First-principles data

amorphous HfO2 with 6.7 OH per nm²; PBEsol ΔSCF on r²SCAN+rVV10 geometries (remark: its lab check passed, but had no case like this; one small patch, and a learned potential made the glass; its calibration, in a metal, may not carry over); Hf 4f7/2 core-level binding energy of an interior atom about 6 Å below the surface (relative to vacuum, calibrated against one experimental peak) 20.19 eV